{"formula": "fully passivated Si(100)-2×1 with one NH2 on each dimer atom along one side of the row and one H on each along the other", "case": "band of the Si-N stretch of NH2 bonded to Hf and Si (one mode per cell) at the reacting site after the step N-H* + Hf(NEtMe)4 → N-Hf(NEtMe)3* + HNEtMe, lateral cell size 1.2 nm²", "xc": "rev-vdW-DF2", "remark": "not checked against measurements; the product may have lower forms", "infrared intensity (per cell, field normal to the surface) [km/mol]": 18}
{"formula": "α-cristobalite SiO2(101) slab bearing 4.9 single silanols (≡Si-OH) per square nanometer of surface", "case": "band of the bend of OH bonded to Si (mixed with the Si-O stretch of OH bonded to Si; motion of the slab's own bonds; the lower in wavenumber of 2 such; one mode per cell) at the reacting site after the step O-HfBr3* + H2O → O-HfBr2(OH)* + HBr (earlier: HfBr4 binds at O-H and loses Br as HBr), lateral cell size 1.6 nm²", "xc": "rev-vdW-DF2", "remark": "not checked against measurements; the product may have lower forms", "infrared intensity (per cell, field normal to the surface) [km/mol]": 19}
{"formula": "(0001) face of beta-Si3N4 carrying 6.0 NH2 sites and 6.0 NH sites per nm²", "case": "band of the rock of NH2 bonded to two Si (one mode per cell) at the reacting site after the step N-H* + MoF6 → N-MoF5* + HF, lateral cell size 1.5 nm²", "xc": "GGA-PBEsol", "remark": "not checked against measurements; other bonds also changed, which the equation doesn't show; the product may have lower forms; rough, from few k-points", "infrared intensity (per cell, summed over both in-plane directions) [km/mol]": 26}
{"formula": "bare Ru(0001)", "case": "band of the antisymmetric deformation of CH3 bonded to N (2 modes per cell) at the reacting site after the step NMe2* → NMe* + CH3* (earlier: NMe2 is adsorbed alone), 1.0 nm² cell", "xc": "r2SCAN+rVV10", "remark": "not checked against measurements; the product may have lower forms", "infrared intensity (per cell, field normal to the surface) [km/mol]": 0.0}